Simulation summary

Compound; Case; Method; Remark; Result
an isolated pair of neutral Ge and In atoms; lowest electronic state found, classical scattering by the repulsive part of the potential, by centre-of-mass energy; scalar-relativistic Hartree-Fock; not checked against measurements; "transport cross-section σtr at E = 100 eV 4.56 Å²; transport cross-section σtr at E = 300 eV 2.93 Å²; transport cross-section σtr at E = 1000 eV 1.62 Å²"
a-SiBCN containing 8 at.% H (Si28B24N54C8H10 cell); reaction Si-N + H2 → Si-H + H-N of one molecule with one Si-N bond, at one 1.82 Å bond picked for a low transition state, with the attacked Si bonded to 4 N, and the leaving N to 1 B and 2 Si at angles of 78° and 136° to the bond; r2SCAN+rVV10; "the glass is a bond-switching model; other bonds change too; this glass's gap and easiest reactions may be those of defects; the molecule splits at another bond first"; zero-point vibrational energy correction to the reaction energy (isolated molecule and bare glass as reactants) 0.33 eV
α-tin monoxide; Ar_i, with the pure elements as reservoirs; DFT-HSE06; "an unsure finite-size correction; a lower state may be missing; not checked against measurements"; "defect formation energy E^f for a mid-gap Fermi level 4.94 eV; stable charge state q at midgap EF 0.00 e; formation energy E_f of the defect with charge 0 for a Fermi level at the top of the valence band 4.94 eV"
low-density amorphous InGaZnO4 (4.75 g/cm³); "metal with a share of the trapped electrons at an O vacancy holding one H (charge -1; with two electrons trapped on metals)"; DFT-r2SCAN; "such values missed their lab check; a learned potential made the glass; some sites may ionize in a larger cell; some sites aren't minima in HSE06; most sites are probably less stable than at charge +1"; "site-averaged magnitude of the ⁷¹Ga NMR quadrupolar coupling C_Q (5 such Ga sites) 24.2 MHz; minimum absolute ⁷¹Ga quadrupolar coupling constant C_Q among 5 sites where that atom is Ga 10.9 MHz; maximum absolute ⁷¹Ga quadrupolar coupling constant C_Q among 5 sites where that atom is Ga 51.7 MHz; standard deviation (1σ) of the magnitude of the ⁷¹Ga quadrupolar coupling constant C_Q over 5 sites where that atom is Ga 17.1 MHz"
SiO2(101) surface (α-cristobalite) bearing 4.9 OH/nm² as single silanols; "reaction O-TaCl4* + Si2H6 → O-TaHCl3* + SiH2(SiH3)Cl (ligand swap with a co-reactant; following O-H* + TaCl5 → O-TaCl4* + HCl; the grafted Ta is bonded to one O and one OH of the surface), 1.63 nm² cell"; r2SCAN+rVV10; not checked against measurements; "E_ads before reaction (negative = bound) -0.46 eV; reaction energy after desorption of the gaseous product, relative to the separated reactants 0.70 eV; best-site reaction energy including product desorption, from separated reactants to separated products (best of the sites found) 0.52 eV; reaction energy from separated reactants to adsorbed products, before desorption 0.26 eV; desorption energy E_des (gaseous product) 0.44 eV"
interstitial O in a non-crystalline In-Ga-Zn mixed oxide (In:Ga:Zn = 2:1:2 by moles of metal); -; DFT-r2SCAN; "a learned potential made the glass; not checked against measurements, and a related check on crystals missed"; "std. dev. of the charge-state transition level ε(0/-2) over sites 0.20 eV; SD over sites of the (0/-2) CTL above the VBM 0.22 eV"
Mg at a Σ = 13 (320)[001] symmetric tilt GB in face-centred cubic Cu; one solute atom per 0.69 nm²; DFT-r2SCAN; only its sign was checked against measurements; "Rice-Wang embrittlement energy per solute atom, signed negative for embrittlers and positive for cohesion enhancers, solute not redistributed after cleavage -0.18 eV; change in work of separation per unit area (solute left in its as-cleaved position) -0.04 J/m2"
amorphous SiOCN with 11% H (modelled as Si40O40N18C10H14); reaction Si-O + H2O → Si-OH + H-O of one molecule with one Si-O bond, lowest found in a search over such bonds; r2SCAN on r2SCAN+rVV10 geometries; "the same calculation in r2SCAN+rVV10 missed its lab check on reaction energies; the glass is a bond-switching model"; E(product) − E(empty glass) − E(free molecule) -0.97 eV